cubic LaTiO3 (Pm-3m); DFT-PBEsol; D(E) averaged from about 0.4 eV below to about 0.4 eV above EF 0.411 states/eV per atom
ZrWTe8 (P422); DFT-PBE; D(E) averaged from about 0.4 eV below to about 0.4 eV above EF 0.328 states/eV per atom
B2 NiMn (#221), platinum incorporated on the nickel sublattice, dopant: Pt, 25%; DFT-r2SCAN; D(E) averaged from about 0.4 eV below to about 0.4 eV above EF 0.406 states/eV per atom; DOS spin polarization near EF -30.91 %; total spin magnetic moment of the cell 18.92 μB; largest local magnetic moment (spin contribution) 3.911 μB
NiAl (#166), mercury incorporated on the aluminum sublattice, 1 out of 16; DFT-PBEsol; D(E) averaged from about 0.4 eV below to about 0.4 eV above EF 0.506 states/eV per atom
LiRuGa₂ (#225); DFT-PBE; D(E) averaged from about 0.4 eV below to about 0.4 eV above EF 0.431 states/eV per atom
HfW2Ti5C8 (C2/m), neutral W vacancy, 32-atom cell; DFT-r2SCAN; D(E) averaged from about 0.4 eV below to about 0.4 eV above EF 0.220 states/eV per atom
Y₂Ni₈GaAl (#65), neutral aluminum-on-yttrium antisite, supercell of 36 atoms; DFT-r2SCAN; D(E) averaged from about 0.4 eV below to about 0.4 eV above EF 0.639 states/eV per atom
MoSi4C5 (P3m1), B substituting for Si (site 4 of 4), 1 in 16; DFT-r2SCAN; D(E) averaged from about 0.4 eV below to about 0.4 eV above EF 0.180 states/eV per atom